RbNaTlGaF6 [F-43m] by r2SCAN => B_0 51 GPa
MgHg3Te4 [#215] by HSE06 with spin-orbit coupling => E_g (HSE06+SOC) 0.47 eV, E_inv (HSE06, negative for inverted bands) 0.47 eV
HgBeO2 (001) [#4], against: Si by band alignment (HSE06, as a correction to r²SCAN+rVV10) => HSE06 conduction-band discontinuity E_c − E_c(Si) -0.85 eV, energy barrier for hole transfer from silicon calculated with the HSE06 hybrid functional 2.13 eV, lower of the electron and hole barrier heights from silicon calculated with HSE06 -0.85 eV
Hf15RuO32 [#1], spin polarization neglected by r2SCAN => theoretical density 9.94 g/cm³, cohesive energy 7.61 eV atom⁻¹
In8Ga23IrO48 [#1] by HSE06 => calculated electronic band gap 1.8 eV
La6PdGa2 (10-10) [#189] by r2SCAN => workfunction 2.5 eV
NaNiGa2Ge [I4mm] by r2SCAN => theoretical density 5.58 g/cm³, cohesive energy 3.23 eV atom⁻¹, DOS at the Fermi level 0.421 per eV per atom
InBrF2 [#154] by G0W0 from r²SCAN => bandgap calculated with G0W0 4.14 eV
SrCa(SO4)2 [P-1], (011) surface by r2SCAN => γ_surf 0.4 J/m^2
Al2SbAs [#115] by r²SCAN+rVV10 => hydrogenic donor ionization energy E_D 44.7 meV, a_B* of a hydrogen-like donor 14.2 Å, ε_static (point-charge screening) 11.0
HfSi2 [Cmcm], (010) surface by r2SCAN => workfunction 5.2 eV
MgFeSi2Te2 [#12] by r2SCAN => theoretical density 5.36 g/cm³, cohesive energy 3.58 eV atom⁻¹, DOS at the Fermi level 0.162 per eV per atom
copper(I) perrhenate [#227] by r²SCAN+U => net magnetic moment μ 0.0 Bohr magnetons per atom
Y3Ni2Cu9 [#71] by r2SCAN => net transport spin polarization along the majority-spin direction 0.00 %, smallest principal value of the plasma frequency tensor 2.90 eV, largest plasma energy ħω_p along any direction 4.73 eV, product of bulk resistivity and electron mean free path 16.3 10⁻¹⁶ Ω m², best-axis resistivity scaling figure of merit ρ_0 × λ 11.4 10⁻¹⁶ Ω m², ρ × λ (worst-case axis) 23.1 10⁻¹⁶ Ω m²
Cs2Sc6GeTe8 [#162] by r²SCAN+rVV10 => B_0 35 GPa
beta-MnO2 [P42/mnm], (110) surface by HSE06, as a correction to r²SCAN+rVV10 => HSE06 ionisation potential (IP) 8.76 eV, HSE06 electron affinity of the most stable surface 6.57 eV [measured: MnO2 (β, P42/mnm): electron affinity = 5.29 eV (pyrolytic, high vacuum after heat treatment)]